{"formula": "monoclinic HfO2", "sg": "P2_1/c", "case": "complex of copper in an interstitial position and a scandium atom occupying a hafnium lattice site, net spin 0 μB at charge +2 and 1 μB at charge +1", "xc": "HSE06", "remark": "the host also self-traps holes; such energies were too low in their lab check", "vertical photoionization energy (hole release from charge +2) [eV]": 2.01}